According to r2SCAN+rVV10, the band of the O-H stretch of hydrogen-bonded OH bonded to two Hf (the higher in wavenumber of 2 such; one mode per cell) at the reacting site after the step O-H* + Si2Cl6 → O-Si(SiCl3)Cl2* + HCl (SiCl3 = trichlorosilyl) on hydroxylated monoclinic HfO2(-111), with 2.3 terminal OH and 2.3 bridging OH per nm² (1.3 nm² cell) (remark: not checked against measurements; the product may have lower forms) has an IR intensity per cell from the dynamic dipole normal to the surface of 51 km/mol.

At the rev-vdW-DF2 level, the elementary step HCHO* → CH2* + O* on Ir(111) precovered with 1.9 cyclopentadienyl groups per nm² (1.61 nm² cell) (remark: this method missed its lab check on clean surfaces' barriers; the layer has a lower arrangement that the search missed) shows an activation energy (E_a) relative to the adsorbed reactant state of 1.04 eV.

At the r2SCAN ΔSCF on r2SCAN+rVV10 geometries level, a C atom (in C9H24NO3Si, which has no bond to the surface; bonded to 2 H, O and C; 3.9 Å above the adsorbate-free surface's top heavy atom) of reacted (3-aminopropyl)triethoxysilane (turned into C9H24NO3Si (with H from the slab, with no bond to the surface)) on H_fcc/Ru(0001) at θ_H = 1 (coverage 0.63 per nm²) (remark: not checked against measurements; other products may be lower; the hole is probably overscreened in this small cell) shows a core-level C 1s binding-energy shift (relative to C bonded to 2 H, O and C in gaseous APTES, after adding the adsorbate-free surface's work function) of -0.17 eV.

According to r2SCAN+rVV10 + harmonic transition-state theory on rescaled rev-vdW-DF2 geometries and vibrations, outward diffusive transport of O at the mixed Si–Ti termination of Ti5Si3(0001) (2.1 O atoms/nm², from its most stable site up to 2.15 Å deep to that on the surface) (remark: not checked against measurements; the slab may have a lower magnetic state) has a log10 k (k in s⁻¹) at 200 °C of -4.3, a log10 k (k in s⁻¹) at 300 °C of -1.3 and a log10 k (k in s⁻¹) at 400 °C of 0.8.

At the HSE06 level, fluorine substituting for oxygen in amorphous indium gallium zinc oxide (In:Ga:Zn = 1:3:2) (at an O site originally bonded to Ga at 1.87 Å, Ga at 1.87 Å, Ga at 1.88 Å, Fermi level at the conduction band minimum, against ½F2 and ½O2) (remark: a learned potential made the glass; not checked against measurements; one site in one model) shows an E^f (q = +1) of 0.21 eV.

At the PBEsol level, Mg/Mo co-doped rocksalt AlN with 37.5% Mg and 12.5% Mo on the cation sites (stress-free, one quasi-random Al24Mg18Mo6N48 cell) (remark: the same calculation in r2SCAN+rVV10 missed its lab check; an electronic state is unsure; a structure has almost no gap, so the k-mesh may be too coarse) shows an energy relative to the wurtzite phase of -59.4 meV per formula unit.

According to RPBE//rev-vdW-DF2, the reaction CH2F2* → CHF2* + H* on Rh(100) (remark: the reactant is unbound in this method, so this means little) has an activation energy (E_a) relative to the adsorbed reactant state of 0.77 eV.

At the r2SCAN ΔSCF on r2SCAN+rVV10 geometries level, an In atom (in C2H6In; bonded to 2 C, and to O of the surface) of reacted InMe3 (split into C2H6In (on O) and C2H6 (with CH3 from the slab, with no bond to the surface)) on α-cristobalite SiO2(101) surface with 4.9 OCH3 groups per nm² (coverage 0.61 per nm²) (remark: not checked against measurements; other products may be lower) shows an indium 3d5/2 core-electron binding energy relative to that of In bonded to 3 C in an isolated In(CH₃)₃ molecule of -0.92 eV, a ΔBE_initial(In 3d5/2) vs. In bonded to 3 C in gaseous InMe3 of -0.16 eV and a screening part of the In 3d5/2 shift with respect to In bonded to 3 C in gaseous trimethylindium of -0.76 eV.

According to DD-r2SCAN, a Ge atom occupying a La lattice site (GeLa) in hexagonal La2O3 (net spin 1 μB at charge 0 and 0 μB at charge -1, in a metastable form at charge -1) (remark: one charge is never the lowest (negative U)) has a mass-weighted displacement ΔQ between charge states 0 and -1 of 4.99 amu^½ Å and a largest single-atom relaxation between charge states 0 and -1 of 0.66 Å.

According to r2SCAN+rVV10 on rescaled rev-vdW-DF2 geometries, N diffusion into the stepped Mo(321) surface (the most weakly bound atom of an adsorbed layer of 10.8 N atoms/nm² (6 per cell), with the others left on the surface, from its most stable site up to 2.15 Å deep to that 2.15 to 4.3 Å deep) (remark: not checked against measurements; metastable, as a structure with another adatom moved lies lower; a whole plane shifted sideways, so it may depend on the slab's size) has an overall energy barrier without zero-point correction of 1.93 eV.

According to HSE06, interstitial oxygen close to the interface of o-Hf0.5Zr0.5O2(100) with amorphous Al2O3 (4.4 Å into the amorphous Al2O3 from interface 1, bonded to 3 Al at charge 0, bonded to 3 Al at charge -2) (remark: one site in one model; the defect moves or rebonds away from this site) has a net spin magnetic moment in charge state 0 of 0.00 μB, a nearest-neighbour distance of the O atom (O–Al), q = 0 of 1.786 Å and a q_IAO(O), charge state 0 of -0.89 e.

At the r2SCAN on HSE06 geometries level, Ni on Si's site in Si2N2O [Cmc21] (charge +1, spin 5/2, about C1 symmetry, nucleus: Si with 1 O at 1.61 Å and 3 N at 1.70 to 1.75 Å, 3.06 Å from the atom with the most spin) shows a net unpaired spin inside the atomic Voronoi polyhedron of 0.005 electrons.

According to HSE06, aluminum- and yttrium-doped Pca2_1 HfO2 with the two dopants on 3.12% and 3.12% of the cation sites respectively and 1.56% of the O sites vacant for charge compensation (stress-free, one quasi-random Hf30AlYO63 cell, single domain, axis 1 the long one and 3 along the polarization as counted from fluorite) (remark: not checked against measurements) has an elastic stiffness C11 of 324 GPa, an elastic stiffness C22 of 402 GPa, an elastic stiffness C33 of 401 GPa, an elastic stiffness C23 of 129 GPa, an elastic stiffness C13 of 90 GPa and an elastic stiffness C12 of 127 GPa.

According to r2SCAN ΔSCF on r2SCAN+rVV10 geometries, a Cl atom (bonded to 2 Ga of the surface) of reacted TaCl5 (split into Cl4Ta (on Ga and O) and Cl (on Ga)) on clean β-Ga2O3(010) surface (coverage 0.73 per nm²) (remark: not checked against measurements; the surface is metastable, as it has a lower form; other products may be lower) has a Cl 2p3/2 CLS relative to gas-phase TaCl5 (Cl bonded to Ta, averaged over 5 atoms) of -0.45 eV, a Cl 2p3/2 CLS, initial-state component, relative to Cl bonded to Ta in TaCl5(g), 5-atom mean of 0.49 eV and a core-hole screening (final-state) term of the Cl 2p3/2 shift relative to Cl bonded to Ta in gaseous TaCl5, a 5-atom average of -0.94 eV.

At the rev-vdW-DF2 level, WOCl4* dissociation into WCl4* and O* on the Si-terminated (112) surface of tetragonal WSi2 with 18.5 preadsorbed W atoms per nm² (1.24 nm² cell) (remark: this method missed its lab check on clean surfaces' barriers; the barrier may be far too high, as the path may not begin at the reactant's lowest pose; the saddle has no imaginary mode on a rigid slab; the layer is metastable; further bonds break past the saddle) shows a TS energy vs. gas-phase reactant of -6.54 eV.

At the r2SCAN ΔSCF on HSE06 geometries level, a Si atom (bonded to 3 O at 1.62 to 1.65 Å and 1 Si at 2.33 Å; 1.5 Å from the defect's centre; 1.7 Å into the amorphous SiO2 from the interface) at an O vacancy (charge 0; 2.5 Å into the amorphous SiO2 from the interface) in a stack of Si(111) with an overlayer of SiO2 (remark: atoms' shifts narrowly missed their lab check; one small model of the interface; the frozen core made Si's shifts 12% too large in test molecules) shows a Si 2p core-level shift (CLS) referenced to the same atom in the defect-free cell of -0.69 eV.